* Ga6PSb5 (P3m1): DFT (LDA) theoretical band gap E_g 0.00 eV
* V3MoSe2Te6 (P3m1, no. 156), on the lattice of W3MoSe2Te6: hybrid DFT (HSE06) theoretical band gap E_g 0.00 eV
* ordered Sc0.5Ga0.5N (P-3m1, no. 164), on the lattice of ScAlN2: evGW@r²SCAN theoretical band gap E_g 1.57 eV
* P4Se4Br3Cl (Cm): HSE06+D3(BJ) theoretical band gap E_g 1.29 eV
* barium phosphide BaP (Immm, no. 71): hybrid DFT (HSE06) theoretical band gap E_g 0.91 eV
* RbNaS (P4/nmm), -1% uniaxial strain along [001]: DFT (LDA) theoretical band gap E_g 2.39 eV
* Pd-Cu compound Pd4Cu3 (R3, no. 146): DFT (r2SCAN) theoretical band gap E_g 0.00 eV
* zirconium hafnium nitride Zr2HfN (P63/mmc, no. 194): DFT (r2SCAN) theoretical band gap E_g 0.00 eV
* calcium indium lead bromide CaIn2PbBr6 (R3, no. 146): hybrid DFT (HSE06) theoretical band gap E_g 3.84 eV
* Ti-Ta-W-Mo compound TiTaWMo (Pm, no. 6): PBEsol+DMFT theoretical band gap E_g 0.00 eV
* barium strontium fluoride Ba2SrF6 (Immm, no. 71): DFT (r2SCAN) theoretical band gap E_g 7.37 eV
* Mn10PbSi (C2/m): HSE12s (remark: doubtful: it relaxed to a cell whose proportions differ from the given one's by over 8%) theoretical band gap E_g 0.00 eV
* Ag4SnSb (P4/mmm): hybrid DFT (HSE06) theoretical band gap E_g 0.00 eV
* ordered ScP0.25As0.75 (Cmmm, no. 65), +3% uniaxial strain along [010], other dimensions held: hybrid DFT (HSE06) theoretical band gap E_g 0.00 eV
* ordered Sc0.75Al0.25N (Cmmm, no. 65), -1.5% biaxial strain in the (001) plane, other dimensions held: hybrid DFT (HSE06) theoretical band gap E_g 1.20 eV
* Rb4I3BrF4 (Amm2), +1% uniaxial strain along [001]: CAM-B3LYP theoretical band gap E_g 5.54 eV